{"compound": "TiO₂ (110) (P4₂/mnm) on SiC (110) (F4̄3m)", "method": "r2SCAN+rVV10 with HSE06 band edges", "valence-band offset (film minus the substrate) [eV]": -1.39, "conduction-band offset (film minus the substrate) [eV]": -0.237}
{"compound": "CdO (100) on MgSc₂S₄ (100)", "method": "r2SCAN+rVV10 with HSE06 band edges", "valence-band offset (film minus the substrate) [eV]": -0.0235, "conduction-band offset (film minus the substrate) [eV]": -1.75}
{"compound": "Fm-3m LiI(100) on Ia-3 Y2O3(110)", "method": "r2SCAN+rVV10 with HSE06 band edges", "valence-band offset (film minus the substrate) [eV]": 1.37, "conduction-band offset (film minus the substrate) [eV]": 0.654}
{"compound": "Pca21 HfO2(100) on Pca21 ZrO2(100)", "method": "r2SCAN+rVV10 with HSE06 band edges", "valence-band offset (film minus the substrate) [eV]": -0.102, "conduction-band offset (film minus the substrate) [eV]": 0.438}
{"compound": "MgF₂ (101) on WS₂ (0001)", "method": "r2SCAN+rVV10 with HSE06 band edges", "valence-band offset (film minus the substrate) [eV]": -4.88, "conduction-band offset (film minus the substrate) [eV]": 3.25}
{"compound": "KF (100) on MgO (100)", "method": "r2SCAN+rVV10 with HSE06 band edges", "valence-band offset (film minus the substrate) [eV]": -2.85, "conduction-band offset (film minus the substrate) [eV]": -1.14}
{"compound": "rhombohedral Ga₂O₃ (011̄2) on TeO₃ (011̄2), lattice match 2", "method": "r2SCAN+rVV10 with HSE06 band edges", "valence-band offset (film minus the substrate) [eV]": 0.856, "conduction-band offset (film minus the substrate) [eV]": 2.34}
{"compound": "P63/mmc WSe2(0001) on Pmc21 ScAlN2(100) [wurtzite (11-20)]", "method": "r2SCAN+rVV10 with HSE06 band edges", "valence-band offset (film minus the substrate) [eV]": -0.695, "conduction-band offset (film minus the substrate) [eV]": -3.49}
{"compound": "InSb (110) on PbBr₂ (101), lattice match 2", "method": "r2SCAN+rVV10 with HSE06 band edges", "valence-band offset (film minus the substrate) [eV]": 2.83, "conduction-band offset (film minus the substrate) [eV]": -0.599}
{"compound": "InGaO₃ (0001) on trigonal La₂O₃ (0001)", "method": "r2SCAN+rVV10 with HSE06 band edges", "valence-band offset (film minus the substrate) [eV]": -1.89, "conduction-band offset (film minus the substrate) [eV]": -3.86}
{"compound": "MgBr₂ (0001) on Rb₂Se (111)", "method": "r2SCAN+rVV10 with HSE06 band edges", "valence-band offset (film minus the substrate) [eV]": -4.25, "conduction-band offset (film minus the substrate) [eV]": -1.42}
{"compound": "MgS (100) on AlInP₂ (001) [zincblende (100)]", "method": "r2SCAN+rVV10 with HSE06 band edges", "valence-band offset (film minus the substrate) [eV]": -1.29, "conduction-band offset (film minus the substrate) [eV]": 0.362}
{"compound": "HfO₂ (001) (Pbca) on LaBO₃ (101)", "method": "r2SCAN+rVV10 with HSE06 band edges", "valence-band offset (film minus the substrate) [eV]": -0.325, "conduction-band offset (film minus the substrate) [eV]": -1.05}
{"compound": "AlInP₂ (100) [zincblende (110)] on tetragonal GeO₂ (110)", "method": "r2SCAN+rVV10 with HSE06 band edges", "valence-band offset (film minus the substrate) [eV]": 2.19, "conduction-band offset (film minus the substrate) [eV]": 0.632}
{"compound": "trigonal SiO₂ (101̄0) on Fe₂O₃ (011̄2)", "method": "r2SCAN+rVV10 with HSE06 band edges", "valence-band offset (film minus the substrate) [eV]": -1.57, "conduction-band offset (film minus the substrate) [eV]": 2.85}
{"compound": "Fm-3m PbS(100) on Pm-3m SrZrO3(100)", "method": "r2SCAN+rVV10 with HSE06 band edges", "valence-band offset (film minus the substrate) [eV]": 1.99, "conduction-band offset (film minus the substrate) [eV]": -2.41}
{"compound": "SrTe (100) on OsSi (100)", "method": "r2SCAN+rVV10 with HSE06 band edges", "valence-band offset (film minus the substrate) [eV]": -0.734, "conduction-band offset (film minus the substrate) [eV]": 0.669}
{"compound": "cubic ZnS (110) on Sr₂ZnN₂ (001), lattice match 2", "method": "r2SCAN+rVV10 with HSE06 band edges", "valence-band offset (film minus the substrate) [eV]": -2.59, "conduction-band offset (film minus the substrate) [eV]": -0.809}
{"compound": "Mg₂Ge (110) on SiC₂N₄ (110), lattice match 2", "method": "r2SCAN+rVV10 with HSE06 band edges", "valence-band offset (film minus the substrate) [eV]": 2.92, "conduction-band offset (film minus the substrate) [eV]": -2.22}
{"compound": "tetragonal PbTiO₃ (100) on Si₃Ge (210) [diamond structure (310)]", "method": "r2SCAN+rVV10 with HSE06 band edges", "valence-band offset (film minus the substrate) [eV]": -2.16, "conduction-band offset (film minus the substrate) [eV]": -0.126}
{"compound": "Gd₂O₃ (110) on Mg₂Ge (110)", "method": "r2SCAN+rVV10 with HSE06 band edges", "remark": "4f levels left out", "valence-band offset (film minus the substrate) [eV]": -3.86, "conduction-band offset (film minus the substrate) [eV]": 1.12}
{"compound": "P63/mmc MoSe2(0001) on I-42d CuBS2(110)", "method": "r2SCAN+rVV10 with HSE06 band edges", "valence-band offset (film minus the substrate) [eV]": 0.824, "conduction-band offset (film minus the substrate) [eV]": -0.511}
{"compound": "K₂SiF₆ (110) on Sr₂Ta₂O₇ (010)", "method": "r2SCAN+rVV10 with HSE06 band edges", "valence-band offset (film minus the substrate) [eV]": -2.66, "conduction-band offset (film minus the substrate) [eV]": 3.19}
{"compound": "NaCl (110) on Ba₂ZnAs₂ (010)", "method": "r2SCAN+rVV10 with HSE06 band edges", "valence-band offset (film minus the substrate) [eV]": -4.48, "conduction-band offset (film minus the substrate) [eV]": 1.09}